Relaxed structures from a DFT study of Co(CH3N(CH3)CH2CHN(CH3)CH3) adsorbed on Co/Si-terminated CoSi2(110)

They can include metastable forms and reference structures, such as a clean host or a free molecule. Learned potentials proposed many of the starting structures, and made any amorphous part.

A slab (C6Co31H15N2Si60), relaxed in rev-vdW-DF2 with the first 54 atoms held:
114
Lattice="11.3475 0 0 -3.7825 10.6985 0 0 0 25" pbc="T T F"
Co 0 0 6
Si 6.935 0.446 6
Si 9.456 1.337 6
Co 5.043 1.783 6
Si 0.63 2.229 6
Si 3.152 3.12 6
Co -1.261 3.566 6
Si 5.674 4.012 6
Si 8.195 4.904 6
Co 3.783 5.349 6
Si -0.63 5.795 6
Si 1.891 6.687 6
Co -2.522 7.132 6
Si 4.413 7.578 6
Si 6.935 8.47 6
Co 2.522 8.915 6
Si -1.891 9.361 6
Si 0.63 10.253 6
Si 1.261 0.446 7.891
Co 8.195 0.892 7.891
Si 3.783 1.337 7.891
Si 6.304 2.229 7.891
Co 1.891 2.675 7.891
Si 8.826 3.12 7.891
Si 0 4.012 7.891
Co 6.935 4.458 7.891
Si 2.522 4.904 7.891
Si 5.043 5.795 7.891
Co 0.63 6.241 7.891
Si 7.565 6.687 7.891
Si -1.261 7.578 7.891
Co 5.674 8.024 7.891
Si 1.261 8.47 7.891
Si 3.782 9.361 7.891
Co -0.63 9.807 7.891
Si 6.304 10.253 7.891
Co 0 0 9.783
Si 6.935 0.446 9.783
Si 9.456 1.337 9.783
Co 5.043 1.783 9.783
Si 0.63 2.229 9.783
Si 3.152 3.12 9.783
Co -1.261 3.566 9.783
Si 5.674 4.012 9.783
Si 8.195 4.904 9.783
Co 3.783 5.349 9.783
Si -0.63 5.795 9.783
Si 1.891 6.687 9.783
Co -2.522 7.132 9.783
Si 4.413 7.578 9.783
Si 6.935 8.47 9.783
Co 2.522 8.915 9.783
Si -1.891 9.361 9.783
Si 0.63 10.253 9.783
Co 1.897 2.71 11.605
Co 0.643 6.238 11.616
Si 7.6 6.699 11.609
Co -0.637 9.813 11.607
Si 1.252 0.467 11.697
Co 8.188 0.87 11.677
Si 3.77 1.338 11.681
Si 6.296 2.218 11.684
Si 8.815 3.119 11.676
Si -0.013 4.02 11.685
Si 4.932 5.776 11.702
Si -1.241 7.579 11.675
Co 5.66 7.962 11.698
Si 1.262 8.477 11.696
Si 3.766 9.338 11.7
Si 6.309 10.236 11.684
Co 6.918 4.492 11.753
Si 2.547 4.927 11.777
Si 5.555 3.942 13.45
Si 6.855 0.423 13.508
Si 9.491 1.357 13.512
Co 10.08 3.559 13.527
Co 8.801 7.153 13.476
Si 6.98 8.548 13.534
Si -1.845 9.377 13.545
Co 0.002 0.023 13.57
Co 4.992 1.771 13.556
Si 0.671 2.258 13.553
Si 3.041 3.08 13.554
Si -0.607 5.824 13.572
Co 6.305 6.255 13.638
Si 1.772 6.655 13.568
Si 4.359 7.621 13.576
Co 2.495 8.895 13.589
Si 0.56 10.221 13.555
Si 8.276 4.925 13.821
Co 3.79 5.356 13.787
C 6.566 5.992 15.606
H 6.577 3.157 15.694
N 7.688 4.96 15.809
H 7.058 6.925 15.909
N 4.029 5.303 16.04
H 4.651 3.26 16.115
H -2.248 6.482 16.242
H 8.221 2.999 16.327
C 7.323 3.634 16.342
H 2.923 7.104 16.297
H 2.926 3.534 16.383
H 1.965 5.603 16.404
C 5.314 5.962 16.481
C 3.928 3.932 16.589
H 9.623 4.826 16.648
H 5.061 7.029 16.573
C 8.769 5.519 16.656
C 2.923 6.07 16.669
H 6.94 3.716 17.372
H 5.535 5.602 17.508
H 4.096 3.946 17.683
H 8.402 5.657 17.687
H 3.036 6.076 17.771

A slab (C6Co31H15N2Si60), relaxed in rev-vdW-DF2 with the first 54 atoms held:
114
Lattice="11.3475 0 0 -3.7825 10.6985 0 0 0 25" pbc="T T F"
Co 0 0 6
Si 6.935 0.446 6
Si 9.456 1.337 6
Co 5.043 1.783 6
Si 0.63 2.229 6
Si 3.152 3.12 6
Co -1.261 3.566 6
Si 5.674 4.012 6
Si 8.195 4.904 6
Co 3.783 5.349 6
Si -0.63 5.795 6
Si 1.891 6.687 6
Co -2.522 7.132 6
Si 4.413 7.578 6
Si 6.935 8.47 6
Co 2.522 8.915 6
Si -1.891 9.361 6
Si 0.63 10.253 6
Si 1.261 0.446 7.891
Co 8.195 0.892 7.891
Si 3.783 1.337 7.891
Si 6.304 2.229 7.891
Co 1.891 2.675 7.891
Si 8.826 3.12 7.891
Si 0 4.012 7.891
Co 6.935 4.458 7.891
Si 2.522 4.904 7.891
Si 5.043 5.795 7.891
Co 0.63 6.241 7.891
Si 7.565 6.687 7.891
Si -1.261 7.578 7.891
Co 5.674 8.024 7.891
Si 1.261 8.47 7.891
Si 3.782 9.361 7.891
Co -0.63 9.807 7.891
Si 6.304 10.253 7.891
Co 0 0 9.783
Si 6.935 0.446 9.783
Si 9.456 1.337 9.783
Co 5.043 1.783 9.783
Si 0.63 2.229 9.783
Si 3.152 3.12 9.783
Co -1.261 3.566 9.783
Si 5.674 4.012 9.783
Si 8.195 4.904 9.783
Co 3.783 5.349 9.783
Si -0.63 5.795 9.783
Si 1.891 6.687 9.783
Co -2.522 7.132 9.783
Si 4.413 7.578 9.783
Si 6.935 8.47 9.783
Co 2.522 8.915 9.783
Si -1.891 9.361 9.783
Si 0.63 10.253 9.783
Co 1.918 2.654 11.623
Si 8.866 3.13 11.623
Co 0.614 6.219 11.617
Co -0.614 9.825 11.622
Si 1.249 0.431 11.706
Co 8.151 0.931 11.699
Si 6.21 2.193 11.69
Si 0.008 3.982 11.698
Co 6.943 4.412 11.712
Si 2.515 4.897 11.686
Si 5.029 5.797 11.681
Si 7.549 6.668 11.658
Si -1.263 7.587 11.679
Co 5.655 8.032 11.676
Si 1.254 8.45 11.693
Si 3.756 9.349 11.684
Si 6.296 10.264 11.684
Si 3.819 1.341 11.776
Si 6.889 0.331 13.471
Co 10.049 3.51 13.531
Si 5.574 4.055 13.461
Si -0.622 5.762 13.525
Co 8.795 7.102 13.502
Si 4.33 7.545 13.493
Si 6.976 8.473 13.507
Si -1.861 9.342 13.547
Si 9.518 1.303 13.558
Si 0.674 2.244 13.561
Si 3.057 3.07 13.586
Co 3.735 5.328 13.567
Si 1.794 6.642 13.571
Co 2.472 8.888 13.581
Si 0.527 10.213 13.588
Co 7.562 10.681 13.581
Co 7.505 2.68 13.672
Co 5.082 1.785 13.76
Si 8.256 4.905 13.953
C 7.103 2.438 15.639
H 7.649 1.517 15.885
N 5.645 2.043 15.855
H 5.891 5.49 15.851
H 4.741 3.962 16
H 6.169 0.001 16.142
N 7.928 4.902 16.068
H 7.035 6.809 16.118
H -1.328 4.879 16.437
C 6.785 5.781 16.413
H -2.066 6.501 16.371
C 7.76 3.482 16.546
C 5.577 0.784 16.635
H 3.782 2.616 16.625
C 4.801 3.022 16.56
H 4.532 0.447 16.683
H 8.789 3.115 16.67
C 9.138 5.47 16.72
H 6.589 5.738 17.498
H 5.172 3.217 17.583
H 7.304 3.528 17.554
H 5.963 0.943 17.66
H 9.011 5.459 17.816

A slab (C6Co31H15N2Si60), relaxed in rev-vdW-DF2 with the first 54 atoms held:
114
Lattice="11.3475 0 0 -3.7825 10.6985 0 0 0 25" pbc="T T F"
Co 0 0 6
Si 6.935 0.446 6
Si 9.456 1.337 6
Co 5.043 1.783 6
Si 0.63 2.229 6
Si 3.152 3.12 6
Co -1.261 3.566 6
Si 5.674 4.012 6
Si 8.195 4.904 6
Co 3.783 5.349 6
Si -0.63 5.795 6
Si 1.891 6.687 6
Co -2.522 7.132 6
Si 4.413 7.578 6
Si 6.935 8.47 6
Co 2.522 8.915 6
Si -1.891 9.361 6
Si 0.63 10.253 6
Si 1.261 0.446 7.891
Co 8.195 0.892 7.891
Si 3.783 1.337 7.891
Si 6.304 2.229 7.891
Co 1.891 2.675 7.891
Si 8.826 3.12 7.891
Si 0 4.012 7.891
Co 6.935 4.458 7.891
Si 2.522 4.904 7.891
Si 5.043 5.795 7.891
Co 0.63 6.241 7.891
Si 7.565 6.687 7.891
Si -1.261 7.578 7.891
Co 5.674 8.024 7.891
Si 1.261 8.47 7.891
Si 3.782 9.361 7.891
Co -0.63 9.807 7.891
Si 6.304 10.253 7.891
Co 0 0 9.783
Si 6.935 0.446 9.783
Si 9.456 1.337 9.783
Co 5.043 1.783 9.783
Si 0.63 2.229 9.783
Si 3.152 3.12 9.783
Co -1.261 3.566 9.783
Si 5.674 4.012 9.783
Si 8.195 4.904 9.783
Co 3.783 5.349 9.783
Si -0.63 5.795 9.783
Si 1.891 6.687 9.783
Co -2.522 7.132 9.783
Si 4.413 7.578 9.783
Si 6.935 8.47 9.783
Co 2.522 8.915 9.783
Si -1.891 9.361 9.783
Si 0.63 10.253 9.783
Co 1.9 2.678 11.609
Si 5.021 5.799 11.604
Co 0.628 6.242 11.61
Co -0.636 9.809 11.616
Si 1.261 0.454 11.704
Co 8.217 0.901 11.665
Si 3.787 1.34 11.686
Si 6.31 2.235 11.677
Si 8.849 3.127 11.7
Si 0.006 4.012 11.698
Si 2.509 4.902 11.673
Si 7.629 6.711 11.651
Si -1.243 7.587 11.694
Co 5.698 7.998 11.736
Si 1.264 8.471 11.68
Si 3.807 9.366 11.664
Si 6.331 10.255 11.71
Co 6.92 4.483 11.764
Si 8.365 4.933 13.449
Si 6.9 0.442 13.512
Si 9.512 1.364 13.508
Co 5.055 1.777 13.532
Si 3.137 3.139 13.527
Co 3.809 5.389 13.464
Si 1.87 6.677 13.531
Co -2.489 7.142 13.545
Si 7.035 8.536 13.541
Co 2.561 8.922 13.507
Si 0.62 10.234 13.532
Co 0.039 0.036 13.593
Si 0.747 2.268 13.578
Co -1.196 3.572 13.586
Si -0.513 5.842 13.597
Si -1.804 9.395 13.576
Co 6.283 6.26 13.659
Si 5.606 3.977 13.788
Si 4.377 7.583 13.922
C 6.347 5.843 15.62
N 5.924 4.379 15.804
H 7.933 3.706 15.906
H 7.414 5.835 15.883
H 3.844 4.677 16.009
H 5.784 9.523 15.972
N 4.605 7.758 16.082
H 4.028 9.791 16.082
H 6.705 2.507 16.38
C 6.985 3.57 16.444
H 3.023 6.36 16.386
H 2.537 8.062 16.368
H 4.43 3.077 16.494
C 4.66 4.152 16.525
C 5.762 6.912 16.548
C 4.859 9.174 16.451
C 3.318 7.365 16.703
H 6.594 7.616 16.69
H 7.107 3.87 17.499
H 5.505 6.519 17.549
H 4.942 9.269 17.548
H 4.737 4.486 17.572
H 3.406 7.405 17.803

A slab (C6Co31H15N2Si60), relaxed in rev-vdW-DF2 with the first 54 atoms held:
114
Lattice="11.3475 0 0 -3.7825 10.6985 0 0 0 25" pbc="T T F"
Co 0 0 6
Si 6.935 0.446 6
Si 9.456 1.337 6
Co 5.043 1.783 6
Si 0.63 2.229 6
Si 3.152 3.12 6
Co -1.261 3.566 6
Si 5.674 4.012 6
Si 8.195 4.904 6
Co 3.783 5.349 6
Si -0.63 5.795 6
Si 1.891 6.687 6
Co -2.522 7.132 6
Si 4.413 7.578 6
Si 6.935 8.47 6
Co 2.522 8.915 6
Si -1.891 9.361 6
Si 0.63 10.253 6
Si 1.261 0.446 7.891
Co 8.195 0.892 7.891
Si 3.783 1.337 7.891
Si 6.304 2.229 7.891
Co 1.891 2.675 7.891
Si 8.826 3.12 7.891
Si 0 4.012 7.891
Co 6.935 4.458 7.891
Si 2.522 4.904 7.891
Si 5.043 5.795 7.891
Co 0.63 6.241 7.891
Si 7.565 6.687 7.891
Si -1.261 7.578 7.891
Co 5.674 8.024 7.891
Si 1.261 8.47 7.891
Si 3.782 9.361 7.891
Co -0.63 9.807 7.891
Si 6.304 10.253 7.891
Co 0 0 9.783
Si 6.935 0.446 9.783
Si 9.456 1.337 9.783
Co 5.043 1.783 9.783
Si 0.63 2.229 9.783
Si 3.152 3.12 9.783
Co -1.261 3.566 9.783
Si 5.674 4.012 9.783
Si 8.195 4.904 9.783
Co 3.783 5.349 9.783
Si -0.63 5.795 9.783
Si 1.891 6.687 9.783
Co -2.522 7.132 9.783
Si 4.413 7.578 9.783
Si 6.935 8.47 9.783
Co 2.522 8.915 9.783
Si -1.891 9.361 9.783
Si 0.63 10.253 9.783
Co 8.182 0.888 11.603
Co 1.901 2.689 11.615
Co 6.94 4.444 11.613
Si -1.3 7.557 11.637
Co 5.694 8.023 11.617
Si 1.304 8.496 11.641
Si 1.251 0.453 11.715
Si 3.783 1.335 11.705
Si 6.289 2.221 11.707
Si 8.836 3.113 11.697
Si -0.001 4.01 11.683
Si 2.547 4.904 11.699
Si 5.049 5.79 11.693
Co 0.63 6.293 11.711
Si 7.561 6.662 11.676
Si 3.81 9.358 11.679
Si 6.311 10.272 11.701
Co -0.668 9.749 11.831
Si 0.68 2.302 13.519
Si -0.724 5.704 13.479
Si 2.053 6.691 13.478
Co -2.505 7.107 13.498
Si 6.935 8.469 13.505
Co 2.556 8.921 13.507
Si 0.733 10.31 13.519
Co 11.311 0.078 13.563
Si 6.988 0.48 13.575
Si 9.334 1.324 13.562
Co 5.042 1.813 13.585
Si 3.124 3.109 13.562
Co 10.087 3.519 13.573
Si 5.768 4.03 13.556
Si 8.164 4.875 13.561
Co 3.838 5.321 13.574
Si 4.505 7.592 13.583
Co 0.053 7.955 13.744
Si -2.013 9.326 13.95
H 11.155 0.394 15.433
N 0.189 7.899 15.931
C -1.747 9.526 15.993
H -0.173 5.807 16.11
H 1.551 6.273 16.096
H 2.19 8.585 16.077
H -1.028 10.358 16.075
H -1.804 7.378 16.224
H 6.911 8.542 16.174
H 0.973 9.873 16.204
H 1.094 1.227 16.387
C 0.33 0.44 16.463
C 0.552 6.556 16.455
C -1.144 8.219 16.492
C 1.198 8.838 16.483
N -2.887 9.881 16.801
C 7.459 8.862 17.085
H 10.884 0.735 17.165
H 7.913 7.976 17.546
H 0.558 6.578 17.561
H -1.057 8.251 17.6
H 1.218 8.751 17.587
H 6.73 9.28 17.792

A slab (C6Co31H15N2Si60), relaxed in rev-vdW-DF2 with the first 54 atoms held:
114
Lattice="11.3475 0 0 -3.7825 10.6985 0 0 0 25" pbc="T T F"
Co 0 0 6
Si 6.935 0.446 6
Si 9.456 1.337 6
Co 5.043 1.783 6
Si 0.63 2.229 6
Si 3.152 3.12 6
Co -1.261 3.566 6
Si 5.674 4.012 6
Si 8.195 4.904 6
Co 3.783 5.349 6
Si -0.63 5.795 6
Si 1.891 6.687 6
Co -2.522 7.132 6
Si 4.413 7.578 6
Si 6.935 8.47 6
Co 2.522 8.915 6
Si -1.891 9.361 6
Si 0.63 10.253 6
Si 1.261 0.446 7.891
Co 8.195 0.892 7.891
Si 3.783 1.337 7.891
Si 6.304 2.229 7.891
Co 1.891 2.675 7.891
Si 8.826 3.12 7.891
Si 0 4.012 7.891
Co 6.935 4.458 7.891
Si 2.522 4.904 7.891
Si 5.043 5.795 7.891
Co 0.63 6.241 7.891
Si 7.565 6.687 7.891
Si -1.261 7.578 7.891
Co 5.674 8.024 7.891
Si 1.261 8.47 7.891
Si 3.782 9.361 7.891
Co -0.63 9.807 7.891
Si 6.304 10.253 7.891
Co 0 0 9.783
Si 6.935 0.446 9.783
Si 9.456 1.337 9.783
Co 5.043 1.783 9.783
Si 0.63 2.229 9.783
Si 3.152 3.12 9.783
Co -1.261 3.566 9.783
Si 5.674 4.012 9.783
Si 8.195 4.904 9.783
Co 3.783 5.349 9.783
Si -0.63 5.795 9.783
Si 1.891 6.687 9.783
Co -2.522 7.132 9.783
Si 4.413 7.578 9.783
Si 6.935 8.47 9.783
Co 2.522 8.915 9.783
Si -1.891 9.361 9.783
Si 0.63 10.253 9.783
Si 6.263 2.219 11.634
Co 1.869 2.658 11.621
Si 8.857 3.141 11.625
Co 0.624 6.255 11.609
Co 5.674 8.019 11.616
Co -0.624 9.82 11.603
Si 3.764 1.345 11.685
Si 0.021 4.033 11.659
Co 6.936 4.412 11.714
Si 2.518 4.903 11.693
Si 5.025 5.789 11.704
Si 7.57 6.687 11.68
Si -1.268 7.589 11.69
Si 1.268 8.479 11.696
Si 3.786 9.346 11.686
Si 1.225 0.414 11.77
Co 8.232 0.926 11.785
Si 6.359 10.249 11.778
Si 6.782 0.383 13.425
Co 5.024 1.796 13.518
Co -1.249 3.599 13.46
Si 8.27 5.015 13.511
Si 6.864 8.393 13.512
Si 9.618 1.341 13.61
Si 0.679 2.254 13.559
Si 3.082 3.117 13.57
Si 5.572 4.043 13.6
Co 3.739 5.385 13.575
Si -0.609 5.847 13.564
Si 1.793 6.66 13.557
Co -2.528 7.212 13.568
Si 4.437 7.598 13.561
Co 2.519 8.884 13.567
Si -1.718 9.374 13.562
Si 0.587 10.237 13.578
Co 7.537 2.776 13.689
Co -3.688 10.569 13.773
C 9.081 1.135 15.467
H 8.525 0.188 15.571
N 8.084 2.252 15.715
H 9.586 3.763 15.846
N 7.435 10.683 15.991
H 6.474 0.921 16.115
H 1.638 1.145 16.168
H -0.45 2.037 16.22
H 5.914 9.198 16.182
H 7.58 8.599 16.332
C 10.318 1.112 16.361
C 8.697 3.417 16.396
H 7.969 4.239 16.411
H -1.922 10.09 16.398
C 1.196 0.24 16.605
C 6.967 1.788 16.573
C 6.908 9.43 16.584
H 6.228 2.597 16.667
H 10.07 1.026 17.44
H 8.979 3.163 17.434
H 7.343 1.513 17.576
H 1.09 0.364 17.7
H 6.848 9.532 17.685
